{"compound": "NaAgF2", "space_group": "R-3m", "method": "r2SCAN+rVV10", "bulk elastic modulus [GPa]": 66}
{"compound": "monoclinic La2MnHfO6", "space_group": "P21/c", "method": "r2SCAN+U", "magnetic moment per atom [μB per atom]": 0.00}
{"compound": "B2 ScPt", "space_group": "Pm-3m", "method": "DFT (PBEsol)", "calculated Eg [eV]": 0.00, "measured": "band gap 0 eV (CsCl type, a metal, no gap)"}
{"compound": "orthorhombic Ca5Bi2O2", "space_group": "Imma", "method": "r2SCAN meta-GGA", "mean atomic volume [A^3/atom]": 24.9}
{"compound": "pyrochlore Lu2Ge2O7", "space_group": "Fd-3m", "method": "r2SCAN meta-GGA", "ε∞": 4.10, "lowest zone-centre optical mode frequency [1/cm]": 52, "max. Gamma-point phonon frequency (incl. LO/TO splitting) [1/cm]": 783}
{"compound": "tetragonal ScTc4Ge2", "space_group": "P42/mnm", "method": "DFT (PBEsol)", "crystal density [g cm⁻³]": 8.90, "decomposition energy ΔEd (compound minus competing phases) [meV atom⁻¹]": 21, "D(EF) [per eV per atom]": 0.58}
{"compound": "TlSmMo2O8", "space_group": "Pbcn", "system": "(010) surface", "method": "band alignment in G0W0 (on r2SCAN's bands)", "remark": "4f levels left out", "ionisation potential of the most stable crystal face from one-shot GW [eV]": 7.80, "EA (G0W0) [eV]": 2.54}
{"compound": "tetragonal PtTi15O32", "space_group": "I-4m2", "method": "r2SCAN+U", "mean atomic volume [A^3/atom]": 11.5}
{"compound": "Ca2Pd6B", "space_group": "Fm-3m", "system": "(111) surface", "method": "DFT (PBEsol)", "E_surf [J/m^2]": 1.41}
{"compound": "cubic Nb3Sb", "space_group": "Pm-3n", "system": "interstitial O (O_i)", "method": "MS2", "remark": "in a cell of 16 atoms", "binding energy of an extra oxygen atom to the host lattice [eV]": 2.04, "partial atomic volume of a single added O atom [Å3]": 10.6}
{"compound": "Rh2TiAl", "space_group": "I4/mmm", "system": "(112) surface", "method": "r2SCAN meta-GGA", "work function φ [eV]": 4.49}
{"compound": "LiTl5Ag4S10", "space_group": "I-4", "system": "temperature: 300, doping: 20", "method": "a constant relaxation time in r2SCAN with spin-orbit coupling", "thermopower at 300 K for electron doping of 10²⁰ cm⁻³ within the constant scattering time approximation [uV/K]": -25, "thermopower at 300 K for hole doping of 10²⁰ cm⁻³ within the constant scattering time approximation [uV/K]": 196}